Calculated properties

Compound & Space group & Theory & Remark & ΔH$_{f}$ [eV per atom] \\
\hline
LaYLiAl & P4mm, #99 & BLYP & doubtful: it includes the strain energy of another functional's geometry & -0.2 \\
VGeO4 & Pmmn & SOGGA11 & doubtful: it includes the strain energy of another functional's geometry & -1.6 \\
Pb2CdSeO6 & Fm-3m & SevenNet-0 (machine-learned potential) & - & -0.9 \\
Ca$_{2}$ScMoO$_{6}$ & C2/m, #12 & RPA@r2SCAN & doubtful: it includes the strain energy of another functional's geometry & -3.0 \\
GaAl5P4As2 & Cm & rSCAN & doubtful: it includes the strain energy of another functional's geometry & -0.7 \\
MgMnRh$_{2}$ & Fm-3m, #225 & LAK & not the ground state & -0.5 \\
ordered Hf$_{0.5}$Zr$_{0.5}$O$_{2}$ & Pmmn, #59 & AM05 & doubtful: it includes the strain energy of another functional's geometry & -3.5 \\
AgCu$_{2}$MnSe$_{4}$ & P1, #1 & PBEsol & - & -0.1 \\